First-principles data

| crystal | symmetry | theory | formation enthalpy [eV atom⁻¹] |
|---|---|---|---|
| titanium molybdenum telluride (TiMo3Te8) | P-6m2 | optB88-vdW | -0.3 |